Computed values

Calculations on InBAsP (Pmn2$_1$) (biaxial ε$_∥$ = -0.8%, (001) plane) with DFT (PBEsol) yield a ΔE vs. the undeformed cell of 1.236 meV per atom and a mean in-plane stress (negative in compression) of -1.286 GPa.

Calculations on HfZrTiN$_3$ (I4mm) (biaxial ε$_∥$ = +0.75%, (100) plane) with SevenNet-l3i5 (machine-learned potential) yield a ΔE vs. the undeformed cell of 1.620 meV per atom and a mean in-plane stress (negative in compression) of 3.054 GPa.

With rigid-ion Morse (force field), we obtain for Sn$_3$SiO$_8$ (R-3) (biaxial ε$_∥$ = +1.5%, (10-10) plane) a ΔE vs. the undeformed cell of 6.001 meV per atom and a mean in-plane stress (negative in compression) of 6.051 GPa.

Calculations on SrIn$_2$SbP (P6$_3$mc) (uniaxially strained by +1.5% along [0001]) with rev-vdW-DF2 yield a ΔE vs. the undeformed cell of 1.359 meV per atom and a σ (uniaxial, tension positive) of 0.957 GPa.

Calculations on LuGaO$_3$ (P6$_3$/mmc) ((11-20) plane strained biaxially by -2.4%, remaining dimensions unchanged) with DFT (PBE) (remark: doubtful) yield a ΔE vs. the undeformed cell of 18.51 meV per atom.

Calculations on WMoO$_6$ (Pm) (+1.5% [100]/[010] shear strain) with rev-vdW-DF2 yield a ΔE vs. the undeformed cell of 0.645 meV per atom and a σ$_{shear}$ of 1.090 GPa.

Calculations on rock-salt TiN (Fm-3m) (+1.5% biaxial strain in the (110) plane, other dimensions held) with MEAM (force field) yield a ΔE vs. the undeformed cell of 9.916 meV per atom and a mean in-plane stress (negative in compression) of 10.69 GPa.

Calculations on a nanosheet of C (carbon) (uniaxial strain ε$_{yy}$ = +1%, y in-plane and ⊥ shortest lattice vector) with AM05 yield a ΔE vs. the undeformed cell of 2.653 meV per atom and a 2D uniaxial stress σ (positive in tension) of 3.396 N/m.

Calculations on Ti3Al5 (Pmmm) (+2% biaxial strain in the (010) plane) with EAM (force field) yield a ΔE vs. the undeformed cell of 2.699 meV per atom and a mean in-plane stress (negative in compression) of 1.147 GPa.

Calculations on YGe$_3$ (Cmcm) ((001) plane strained biaxially by -3%, remaining dimensions unchanged) with PET-MAD-S 1.6 (machine-learned potential) yield a ΔE vs. the undeformed cell of 22.50 meV per atom and a mean in-plane stress (negative in compression) of -6.293 GPa.

Calculations on a sheet of W2S3Se (+0.5% uniaxial strain along a shortest lattice vector) with MACE-MPA-0 (machine-learned potential) yield a ΔE vs. the undeformed cell of 0.290 meV per atom and a 2D uniaxial stress σ (positive in tension) of 0.628 N/m.

Calculations on LaYTa2O8 (P2) (+2% biaxial strain in the (010) plane, other dimensions held) with MACE-MPA-0 (machine-learned potential) yield a ΔE vs. the undeformed cell of 12.18 meV per atom and a mean in-plane stress (negative in compression) of 6.949 GPa.

With GFN1-xTB (tight binding), we obtain for SnSi4C5 (Imm2) (+1% biaxial strain in the (001) plane) a ΔE vs. the undeformed cell of 2.360 meV per atom and a mean in-plane stress (negative in compression) of 3.225 GPa.

With GFN1-xTB (tight binding), we obtain for InGaP2 (P3m1) (+2.4% biaxial strain in the (0001) plane) a ΔE vs. the undeformed cell of 11.73 meV per atom and a mean in-plane stress (negative in compression) of 3.139 GPa.

With PET-MAD-S 1.6 (machine-learned potential), we obtain for ZrS (P4/nmm) (+2% biaxial strain in the (100) plane) a ΔE vs. the undeformed cell of 6.349 meV per atom and a mean in-plane stress (negative in compression) of 2.457 GPa.

With SevenNet-0+D3(BJ) (machine-learned potential), we obtain for Si2GeO6 (C222) (+2% biaxial strain in the (001) plane) a ΔE vs. the undeformed cell of 4.090 meV per atom and a mean in-plane stress (negative in compression) of 2.221 GPa.